Calculated properties

DFT-PBEsol gives AgPtCu2 (space group P2/c, monoclinic) (+2% biaxial strain in the (001) plane, other dimensions held) a N(E) within ~0.2 eV of EF of 0.390 states/eV per atom, a strain-induced change in total energy of 12.05 meV atom⁻¹ and an avg. in-plane stress (+ = tension) of 6.854 GPa.
PBEsol+SOC gives Hf2FeAl (space group P4/mmm, tetragonal) a N(E) within ~0.2 eV of EF of 0.620 states/eV per atom, a highest spin moment of any atom of 1.156 μB and a maximum absolute local orbital moment of 0.043 μB.
TASK predicts that LaCoH5 (space group Immm) (at 2 GPa) has a N(E) within ~0.2 eV of EF of 0.083 states/eV per atom.
DFT-r2SCAN predicts that Nb2Ru3 (space group I4/mmm) (on the lattice of V2Ru3) has a N(E) within ~0.2 eV of EF of 0.894 states/eV per atom.
DFT-PBEsol predicts that Pd3InSn2 (space group P-6m2, hexagonal) (at 3 GPa) has a N(E) within ~0.2 eV of EF of 0.476 states/eV per atom.
WC predicts that MnAu4Cd3 (space group I4/mmm) (on the lattice of MnAu4Zn3) has a N(E) within ~0.2 eV of EF of 0.266 states/eV per atom, a spin polarization near the Fermi level of -5.03 % and a highest spin moment of any atom of 3.691 μB.
DFT-r2SCAN gives IrCu2Ni (space group I4/mmm, tetragonal) (-2.4% biaxial strain in the (100) plane) a N(E) within ~0.2 eV of EF of 1.169 states/eV per atom, an average Fermi velocity of 2.385 10⁵ m/s, a spin polarization near the Fermi level of -55.25 % and a highest spin moment of any atom of 0.574 μB.
DFT-PBEsol gives Sc4RuAu2Ga (space group R-3m, rhombohedral) a N(E) within ~0.2 eV of EF of 0.632 states/eV per atom, a G_VRH of 39.74 GPa, an E_VRH of 107.1 GPa, a c11 of 179.0 GPa, a c12 of 95.57 GPa and a c13 of 75.12 GPa.
SCAN predicts that LaIrPdSb2 (space group P4/nmm, tetragonal) has a N(E) within ~0.2 eV of EF of 0.402 states/eV per atom.
DFT-HSE06 predicts that CoAg2CuSn4 (space group P3m1, trigonal) has a N(E) within ~0.2 eV of EF of 0.323 states/eV per atom.
DFT-PBEsol gives Ni3CuSn3 (space group Cm, monoclinic) a N(E) within ~0.2 eV of EF of 0.527 states/eV per atom.
OFR2 gives MoCo3Si5 (space group P3m1) a N(E) within ~0.2 eV of EF of 0.227 states/eV per atom.
DFT-HSE06 gives SrCd5Bi4 (space group P-3m1, trigonal) (+1% uniaxial strain along [11-20]) a N(E) within ~0.2 eV of EF of 0.180 states/eV per atom.
DFT-PBEsol predicts that Ir3GaB (space group R-3m) has a N(E) within ~0.2 eV of EF of 0.754 states/eV per atom.
BEEF-vdW predicts that CrFe2S4 (space group Cm, monoclinic) (remark: doubtful: the cells may be in different spin or electronic states, so their differences needn't come from the stated change) has a N(E) within ~0.2 eV of EF of 0.971 states/eV per atom.
DFT (LDA) predicts that ScAgCuAl (space group F-43m, cubic) has a N(E) within ~0.2 eV of EF of 0.389 states/eV per atom and an average Fermi velocity of 5.776 10⁵ m/s.
DFT-r2SCAN predicts that PdNiIn4 (space group P4/mmm, tetragonal) has a N(E) within ~0.2 eV of EF of 0.433 states/eV per atom.
BLYP predicts that TiCo2Si6 (space group P-3m1, trigonal) (-1% biaxial strain in the (11-20) plane) has a N(E) within ~0.2 eV of EF of 0.369 states/eV per atom.
DFT (LDA) gives Ni7Ge (space group P-6m2, hexagonal) a N(E) within ~0.2 eV of EF of 1.546 states/eV per atom, a spin polarization near the Fermi level of -52.80 %, a highest spin moment of any atom of 0.461 μB, a magnetocrystalline anisotropy energy (positive for an easy axis) of 0.003 meV atom⁻¹, a magnetocrystalline anisotropy energy density (positive for an easy axis) of 0.051 MJ/m³ and a μ_orb of the most magnetic element of 0.023 μB.
HISS predicts that VCoGe2 (space group P4/nmm) (+1% biaxial strain in the (001) plane) has a N(E) within ~0.2 eV of EF of 0.227 states/eV per atom.
LDA (VWN) predicts that Hf4BC3 (space group Pm-3m, cubic) (+2.4% uniaxial strain along [111], other dimensions held) has a N(E) within ~0.2 eV of EF of 0.273 states/eV per atom.
OFR2 gives TaOsAgO6 (space group P312, trigonal) (+1% biaxial strain in the (0001) plane) a N(E) within ~0.2 eV of EF of 0.349 states/eV per atom, a spin polarization near the Fermi level of 64.77 % and a highest spin moment of any atom of 1.364 μB.
WC predicts that A15 V3Pt (space group Pm-3n) (at 6 GPa) has a N(E) within ~0.2 eV of EF of 1.420 states/eV per atom.
DFT-PBEsol predicts that CrRu4 (space group I4/m, tetragonal) has a N(E) within ~0.2 eV of EF of 1.203 states/eV per atom.
rMS-RPBEl predicts that NbIr2Al3 (space group P4/mmm, tetragonal) has a N(E) within ~0.2 eV of EF of 0.227 states/eV per atom.
LAK predicts that MnSn2 (space group I4/mcm) (+2.4% biaxial strain in the (110) plane) has a N(E) within ~0.2 eV of EF of 0.530 states/eV per atom, a spin polarization near the Fermi level of -30.37 % and a highest spin moment of any atom of 3.804 μB. As measured, unstrained MnSn2 (tetragonal, I4/mcm) has an ordered moment of 2.33 μB (for Mn, 4.2 K).
AM05 predicts that RuPtRhAl (space group F-43m, cubic) (on the lattice of RuPtNiAl) (remark: doubtful: the average over energy may be far from the value at the Fermi level itself, and can even change the other way) has a N(E) within ~0.2 eV of EF of 1.350 states/eV per atom.
revTPSS gives Cu3BiO6 (space group Cmmm, orthorhombic) a N(E) within ~0.2 eV of EF of 0.862 states/eV per atom.
optB88-vdW gives Nb3Si2 (space group P4/mbm) a N(E) within ~0.2 eV of EF of 0.694 states/eV per atom.
vdW-DF2 predicts that CrS (space group P63/mmc, hexagonal) (remark: not the ground state) has a N(E) within ~0.2 eV of EF of 0.706 states/eV per atom, a spin polarization near the Fermi level of 38.21 % and a highest spin moment of any atom of 3.263 μB. Measurements on CrS (monoclinic, C2/c) find an ordered moment of 3.4 μB (for Cr, neutron diffraction).
DFT-PBEsol predicts that Ni2Ag2Sn3 (space group Amm2, orthorhombic) has a N(E) within ~0.2 eV of EF of 0.524 states/eV per atom.
DFT-r2SCAN gives HfSiC2 (space group Pmm2, orthorhombic) a N(E) within ~0.2 eV of EF of 0.347 states/eV per atom and an average Fermi velocity of 6.035 10⁵ m/s.